{"compound": "AuPd₂Ti₂", "space_group": "Cmcm", "method": "r2SCAN", "remark": "metallic, and in good metals electrons carry most of the heat", "Pugh ratio (K/G)": 2.93, "longitudinal elastic wave velocity (v_l) [km s⁻¹]": 4.80, "shear sound velocity [km s⁻¹]": 2.33, "Debye velocity [km s⁻¹]": 2.61, "T_D [K]": 309, "amorphous limit of the lattice thermal conductivity [W m-1 K-1]": 0.83}